- bare (111)-oriented iridium surface, surface Ir atom (bonded to H and 9 Ir, and to Si of the adsorbate; 0.1 Å above the adsorbate-free surface's top heavy atom; one of 2 alike) beside reacted SiH2(NEt2)2 (split into C8H20N2Si (on Ir) and 2 × H (on Ir)), adsorbed at a surface density of 0.63 × 10¹⁴ per cm²: r2SCAN ΔSCF on r2SCAN+rVV10 geometries (remark: its lab check passed, but had no case like this; other products may be lower) Ir 4f7/2 binding energy (referenced to the Fermi level, calibrated to one measured line) 60.51 eV, Ir 4f7/2 binding energy shift relative to the substrate peak -0.30 eV, initial-state Ir 4f7/2 chemical shift referenced to the substrate signal -0.51 eV, final-state (screening) contribution to the Ir 4f7/2 binding energy shift from the substrate line 0.21 eV
- wurtzite ZnO in P63mc, Au on Zn's site, net spin 1 μB at charge +2 and 0 μB at charge +1: HSE06 (remark: such barriers missed their lab check, and real ones can be far lower) ΔEb for electron capture, q = +2 (classical, from potential energy curves along the configuration coordinate) 1.05 eV, electron capture barrier from Marcus theory (initial charge state +2) 1.35 eV, classical hole capture barrier at charge +1 from the configuration coordinate diagram 0.11 eV, Marcus barrier for hole capture in charge state +1 0.11 eV
- beta-Ga2O3 in C2/m, no. 12, complex formed by interstitial hydrogen and a lithium-on-gallium substitution, charge 0, at a 4-fold site of Ga, C1 symmetry, local vibrational mode: the 2nd highest of 2, a bend or wag of H across its bond to O: r2SCAN (remark: a nearby empty level may soften the modes too much; may lie within the host's longitudinal optical band) harmonic frequency shift on replacing the defect's ⁷Li with ⁶Li 4.7 1/cm
- reaction Ti(N(CH3)2)3(Cp)* → Ti(CH3NCH2)(N(CH3)2)2(Cp)* + H* on Si-terminated TiSi(210) (axes b < c < a): harmonic transition-state theory on rev-vdW-DF2 (remark: this method missed its lab check on barriers; the barrier may be too low, as DFT didn't follow the whole path) 300 °C reverse rate constant per site at unit coverages, log10(k/s⁻¹) 8.4